Simulation summary

formula; case; theory; remark; result
amorphous In-Ga-Zn oxide (In:Ga:Zn = 1:1:2); "In atom (bonded to 5 O and 1 H; to 5 O without the defect; 1.85 Å from the defect) at an O vacancy holding two H (charge 0; as two H on metals; the missing O was bonded to 2 In and 2 Zn; nearest metals Zn at 2.1 Å, Zn at 2.2 Å, In at 2.2 Å, In at 2.5 Å and Zn at 3.5 Å)"; r²SCAN; "such values missed their lab check, which had only other elements; a learned potential made the glass"; "C_Q (e²qQ/h) of ¹¹⁵In -161 MHz; electric field gradient asymmetry parameter 0.38"
amorphous InGaZnO4; "In atom (bonded to 6 O; 2.54 Å from the defect) at interstitial H (charge +1; as a hydroxyl; nearest metals In at 2.5 Å, In at 2.7 Å, Ga at 2.7 Å, Ga at 2.9 Å and In at 3.1 Å)"; HSE06 on r²SCAN geometries; "such values missed their lab check, which had only other elements; a learned potential made the glass"; C_Q (e²qQ/h) of ¹¹⁵In 115 MHz